DFT results

With r²SCAN, we obtain for Na4PtO4 (I4/m) (remark: doubtful: a missing or small moment may come from starting with too little spin, or none) a calculated bandgap energy of 0.00 eV.

With r²SCAN, we obtain for the (0 0 1) surface plane of LiO (No. 62) (12.3-Å-thick slab) a VBM depth below vacuum of 4.16 eV.

With HSE06, we obtain for Va_In× (site 2 of 3) in ordered In₀.₇₅Ga₀.₂₅P (No. 24) (32 atoms per supercell, pure elements as reference) (remark: doubtful: it includes the strain energy of another functional's geometry) a formation energy E_f of 5.17 eV.

Calculations on Ge₂Mg₂Se₂STe (No. 8) with B3LYP yield an onset energy of strong light absorption (abs. coeff. 10/μm) of 2.505 eV, a 589 nm reflectivity of 35.05 %, a refractive index n (λ = 589 nm) of 3.901, an extinction coefficient at 589 nm of 0.071, a refractive index n (λ = 193 nm) of 1.831 and an extinction coefficient at 193 nm of 2.133.

With LDA, we obtain for Va_Sb× (next to 1 Al and 3 In) in In₆AlP₅Sb₂ (No. 160) (42-atom simulation cell) (remark: doubtful: the moment doesn't fit the electron count, so bands are partly filled on this k-mesh) a net spin magnetisation per cell of 0.550 μ_B and a highest spin magnetic moment among all atomic sites of 0.058 μ_B.

With vdW-DF2, we obtain for Sc6P2As3Sb (P-1) a D(E) averaged from about 0.4 eV below to about 0.4 eV above EF of 0.161 states/eV per atom.

With HSE06, we obtain for Ta_Hf in Y₂HfN₃ (No. 164) (1 in every 4 substituted) a ΔE_sub of 1.85 eV.

With SOGGA, we obtain for Rh_Pt (site 1 of 2) in VPt₃S₈ (No. 164) (1 in every 9 substituted) a D(E) averaged from about 0.4 eV below to about 0.4 eV above EF of 0.353 states/eV per atom, a spin polarization near the Fermi level of 48.14 %, a net spin magnetisation per cell of 3.357 μ_B and a highest spin magnetic moment among all atomic sites of 1.204 μ_B.